Simulation summary

The (011) surface of Ru2GaP [P21] was studied in r2SCAN+rVV10, where its surface energy equals 2.24 J/m2. Li4Cu2AsP(110) surface [Pmn21] was studied in r²SCAN, where its surface energy equals 0.62 J/m2. La2SnO2S3(131) surface [Pnma] was studied in r2SCAN+rVV10, where its surface energy equals 0.85 J/m2. A (01-15) slab of MnNi3Al4 intermetallic [R-3m] was studied in r²SCAN, where its surface energy equals 1.78 J/m2. cubic potassium bismuthate(110) surface [Pn-3] was studied in r²SCAN (remark: may be polar), where its surface energy equals 0.66 J/m2. Within r²SCAN, the (211) surface of Ni2B [I4/mcm] (no spin) is found to have a surface energy of 2.41 J/m2. Within r²SCAN, a (111) slab of La3BiO6 (lanthanum bismuth oxide) [Ia-3] is found to have a surface energy of 0.55 J/m2. hexagonal Ni3Sn(21-30) surface (spin polarisation off) was studied in r²SCAN, where its surface energy equals 1.68 J/m2. The (11-2) surface of CaY7Si3O16(AsO4) [P1] was studied in r²SCAN, where its surface energy equals 1.12 J/m2. KAg3GaTa3O12(001) surface [P21/m] was studied in r²SCAN, where its surface energy equals 0.77 J/m2. Within r²SCAN, a (211) slab of BaCo2F6 (barium cobalt fluoride) [Fm-3m] is found to have a surface energy of 0.71 J/m2. Within r²SCAN, the (02-21) surface of CrRu11AlGe11 [P3] is found to have a surface energy of 1.90 J/m2. LiCu3ZnSi2S7(010) surface [Cc] was studied in r²SCAN, where its surface energy equals 0.56 J/m2. KGd2H2S2(0001) surface [R-3m] was studied in r²SCAN, where its surface energy equals 0.58 J/m2. A (111) slab of Ni2ZnGe3 (nickel zinc germanide) [Pn-3m] (spin polarisation off) was studied in r²SCAN, where its surface energy equals 1.04 J/m2. The (001) surface of CaY2O4 [Pnma] was studied in r²SCAN, where its surface energy equals 0.92 J/m2. A (100) slab of Ba40RuBi16O15 (barium ruthenium bismuth oxide) [I4mm] was studied in r2SCAN+rVV10, where its surface energy equals 0.82 J/m2. Within r2SCAN+rVV10, a (02-21) slab of Ga2Al5Te10 (gallium aluminum telluride) [R3] is found to have a surface energy of 0.42 J/m2. NiPSe(201) surface [P213] (spin polarisation off) was studied in r²SCAN, where its surface energy equals 0.69 J/m2. A (01-11) slab of AlTi6O3 (aluminum titanium oxide) [P-3m1] was studied in r²SCAN, where its surface energy equals 1.81 J/m2. Within r²SCAN, a (110) slab of Cu2NiAl intermetallic [P4/mmm] (spin polarisation off) is found to have a surface energy of 1.95 J/m2. Within r²SCAN, a (01-11) slab of LiCuMgSe2 (lithium copper magnesium selenide) [P3m1] is found to have a surface energy of 0.35 J/m2. cupric nitrate(110) surface [Fdd2] was studied in r2SCAN+U+rVV10 (remark: perhaps lowered by a distortion), where its surface energy equals 0.26 J/m2. Within r²SCAN, AgNbO2F2(010) surface [Cmmm] is found to have a surface energy of 0.26 J/m2. Within r²SCAN, the (112) surface of Ti5N2 [C2/c] is found to have a surface energy of 2.27 J/m2. A (0001) slab of Cu2HfI6 (copper hafnium iodide) [P-3] was studied in r2SCAN+rVV10, where its surface energy equals 0.12 J/m2. The (10-2) surface of CaGa2O4 [P21/c] was studied in r²SCAN, where its surface energy equals 1.24 J/m2. The (21-30) surface of BeAl2C2 [P63/mmc] was studied in r²SCAN, where its surface energy equals 1.71 J/m2. Ta3O6N(001) surface [Cm] was studied in r²SCAN, where its surface energy equals 1.00 J/m2. cubic potassium tantalum oxide(100) surface was studied in r2SCAN+rVV10 (remark: may be polar), where its surface energy equals 1.76 J/m2. Within r²SCAN, the (110) surface of Hf2ZrTa2Fe2Os5Ir3Al5 [C2] (no spin) (remark: may be polar) is found to have a surface energy of 3.11 J/m2. Within r²SCAN, a (11-3) slab of CaTi8O6 (calcium titanium oxide) [P2/m] is found to have a surface energy of 1.28 J/m2.